monoclinic MgSb2Te4 (#12) by r2SCAN+rVV10 shifted to the HSE06 gap → calculated offset of the absorption onset above the band gap 0.20 eV, direct-transition absorption onset at α = 10 × 10⁴ cm⁻¹ 1.44 eV, optical absorption coefficient for vertical transitions at a wavelength of 589 nm 45 per μm, ideal solar cell efficiency η (thickness L = 0.5 μm, direct absorption) 25.4 %
monoclinic Mn2CaO6 (#12) by r2SCAN+U shifted to the HSE06 gap → calculated offset of the absorption onset above the band gap 0.11 eV, direct-transition absorption onset at α = 10 × 10⁴ cm⁻¹ 2.02 eV, ideal solar cell efficiency η (thickness L = 0.5 μm, direct absorption) 23.6 %
Cs2La2TeS3 (P3m1) by r2SCAN+rVV10 shifted to the HSE06 gap → calculated offset of the absorption onset above the band gap 0.52 eV, direct-transition absorption onset at α = 10 × 10⁴ cm⁻¹ 3.03 eV, optical absorption coefficient for vertical transitions at a wavelength of 589 nm 0.00 per μm, ideal solar cell efficiency η (thickness L = 0.5 μm, direct absorption) 7.3 %
trigonal SnPb2Cs3Cl9 (#164) by r2SCAN shifted to the HSE06 gap with spin–orbit coupling → calculated offset of the absorption onset above the band gap 0.18 eV, direct-transition absorption onset at α = 10 × 10⁴ cm⁻¹ 2.55 eV, optical absorption coefficient for vertical transitions at a wavelength of 589 nm 3.0 per μm, ideal solar cell efficiency η (thickness L = 0.5 μm, direct absorption) 27.0 %
monoclinic BiAg2YSe4 (#10) by r2SCAN shifted to the HSE06 gap → calculated offset of the absorption onset above the band gap 0.89 eV, direct-transition absorption onset at α = 10 × 10⁴ cm⁻¹ 2.29 eV, optical absorption coefficient for vertical transitions at a wavelength of 589 nm 3.6 per μm, ideal solar cell efficiency η (thickness L = 0.5 μm, direct absorption) 11.6 %
NaInPu2Cl8 (P2/m) by r2SCAN+rVV10 shifted to the HSE06 gap → calculated offset of the absorption onset above the band gap 0.11 eV, direct-transition absorption onset at α = 10 × 10⁴ cm⁻¹ 5.11 eV, optical absorption coefficient for vertical transitions at a wavelength of 589 nm 0.00 per μm, ideal solar cell efficiency η (thickness L = 0.5 μm, direct absorption) 6.2 %
monoclinic BiSrO3 (#12) by r2SCAN shifted to the HSE06 gap → calculated offset of the absorption onset above the band gap 0.86 eV, direct-transition absorption onset at α = 10 × 10⁴ cm⁻¹ 1.98 eV, optical absorption coefficient for vertical transitions at a wavelength of 589 nm 26 per μm, ideal solar cell efficiency η (thickness L = 0.5 μm, direct absorption) 11.3 %
Cu2FeScO4 (P-3m1) by r2SCAN+U shifted to the HSE06 gap → calculated offset of the absorption onset above the band gap 0.00 eV, direct-transition absorption onset at α = 10 × 10⁴ cm⁻¹ 2.26 eV, optical absorption coefficient for vertical transitions at a wavelength of 589 nm 6.6 per μm, ideal solar cell efficiency η (thickness L = 0.5 μm, direct absorption) 22.1 %
Cs3K2CuSb2 (R-3m) by r2SCAN+rVV10 shifted to the HSE06 gap → calculated offset of the absorption onset above the band gap 0.27 eV, direct-transition absorption onset at α = 10 × 10⁴ cm⁻¹ 2.54 eV, optical absorption coefficient for vertical transitions at a wavelength of 589 nm 0.00 per μm, ideal solar cell efficiency η (thickness L = 0.5 μm, direct absorption) 16.3 %
tetragonal K2TeI2Cl4 (#87) by r2SCAN+rVV10 shifted to the HSE06 gap → calculated offset of the absorption onset above the band gap 0.40 eV, direct-transition absorption onset at α = 10 × 10⁴ cm⁻¹ 2.87 eV, optical absorption coefficient for vertical transitions at a wavelength of 589 nm 0.00 per μm, ideal solar cell efficiency η (thickness L = 0.5 μm, direct absorption) 5.4 %
monoclinic HfPu2Rb2S6 (#12) by r2SCAN+rVV10 shifted to the HSE06 gap → calculated offset of the absorption onset above the band gap 0.22 eV, direct-transition absorption onset at α = 10 × 10⁴ cm⁻¹ 3.16 eV, optical absorption coefficient for vertical transitions at a wavelength of 589 nm 0.00 per μm, ideal solar cell efficiency η (thickness L = 0.5 μm, direct absorption) 9.9 %
monoclinic MoHf2Ba3O9 (#12) by r2SCAN+U shifted to the HSE06 gap → calculated offset of the absorption onset above the band gap 1.93 eV, direct-transition absorption onset at α = 10 × 10⁴ cm⁻¹ 3.43 eV, optical absorption coefficient for vertical transitions at a wavelength of 589 nm 0.014 per μm, ideal solar cell efficiency η (thickness L = 0.5 μm, direct absorption) 1.7 %